Formula & Case & Theory & Remark & Result \\
\hline
baddeleyite-type HfO2 & F substituting for O adjacent to Lu substituting for Hf, charge +1, spin 1/2, on the O site with 3 Hf at a mean 2.08 Å, about C1 symmetry, nucleus: Hf with 7 O at 2.04 to 2.24 Å, 2.15 Å from the atom with the most spin & PBEsol on HSE06 geometries & the isotropic part lacks core polarization & Hf-177 isotropic HFCC -11.1 MHz; ¹⁷⁷Hf anisotropic hyperfine parameter b (A∥ = a + 2b) -0.46 MHz \\
2×1-reconstructed diamond(001) surface, otherwise fully H-terminated & reaction C2H2(g) → C2H2* (addition to dangling bonds; one C atom bonds to the bare site) at a bare C atom, neighbouring C capped by H, 1.01 nm² simulation cell & r2SCAN+rVV10 & - & R(C-C) in the transition-state geometry, new bond 2.39 Å; lower bound on the magnitude of the imaginary frequency at the transition state 266 cm-1 \\